DFT results

| compound | space group | case | method | remark | effective mass of electrons [m_e] |
|---|---|---|---|---|---|
| tetragonal ordered Mg0.2Zn0.8O | I-4, tetragonal | - | DFT (r2SCAN) | - | 0.24 |
| monoclinic In2ScYN4 | P2/m, monoclinic | - | DFT (PBEsol) | - | 0.27 |
| Ca2TiGeO6 | Fm-3m | - | DFT (LDA) | - | 1.27 |
| monoclinic ordered Rb0.75K0.25I2 | Cm, monoclinic | - | rev-vdW-DF2 | doubtful | 0.26 |
| PbLaS2F | P4/nmm | - | HISS+SOC | - | 0.44 |
| monoclinic Zn2NaK3Se4 | Cm, monoclinic | - | DFT (PBEsol) | - | 0.22 |
| tetragonal HgCuAgGeTe4 | I-4, tetragonal | - | HSEsol | doubtful: the gap is so narrow that the bands may be inverted | 0.03 |
| MgZnO2 | R3m | -1% biaxial strain in the (0001) plane | WC | - | 0.24 |
| orthorhombic AlIn4As2P3 | Imm2, orthorhombic | - | hybrid DFT (HSE06) | - | 0.08 |
| rhombohedral Al3In2P3Sb2 | R3m, rhombohedral | - | hybrid DFT (HSE06) | doubtful | 0.14 |
| trigonal Zr3SnSSe7 | P3m1, trigonal | - | HSE06+D3(BJ) | - | 0.44 |
| monoclinic Hf2H4Se3S | Cm, monoclinic | - | r²SCAN+D3(BJ)-ATM | doubtful | 0.55 |
| Li6AsBi | P-6m2 | - | DFT (PBEsol) | doubtful: the gap is so narrow that the bands may be inverted | 0.28 |
| tetragonal PbCd2S2Te | I-4m2, tetragonal | - | AK13 | - | 0.72 |
| monoclinic NbTaCa4N6 | C2, monoclinic | - | DFT (r2SCAN) | - | 0.53 |
| Hf3Sn2S5Se5 | P3m1 | - | r²SCAN+D3(BJ) | - | 0.44 |
| rhombohedral CdBaS2O8 | R-3, rhombohedral | - | DFT (LDA) | - | 0.61 |
| H2AsPZrO6 | P3m1 | - | mBJ | doubtful | 1.65 |
| Fr2ZnH4 | I4/mmm | - | r²SCAN+SOC | - | 0.33 |
| trigonal BiBaAsO6 | P312, trigonal | - | MS-PBEl | - | 0.50 |
| ScAs3Se2Te4 | R3m | - | r²SCAN+SOC | - | 0.11 |
| rhombohedral AlInO3 | R-3, rhombohedral | - | SCAN | - | 0.30 |
| orthorhombic AlInSrTe2Se2 | Pnc2, orthorhombic | - | DFT (PBEsol) | - | 0.22 |
| trigonal ZrGeC2 | P3m1, trigonal | - | SCAN+rVV10 | doubtful | 0.35 |